[LDA] CdI2-type vanadium ditelluride: net moment = 0.09 μB per atom
[PBEsol] L12 Ni3Pt [No. 221]: net moment = 0.61 μB per atom [experimental value: saturation moment per atom 0.38 μB (Cu3Au type (L1_2), ordered, annealed, ordered; extrapolated to 0 K)]